Q: What does PBEsol give for the (001) surface of MoRe2B [Cmcm]?
A: The surface energy is 3.85 J/m2.

Q: What does r2SCAN+rVV10 give for the (170) surface of Mg2In3 [Cmmm]?
A: The surface energy is 0.68 J/m2.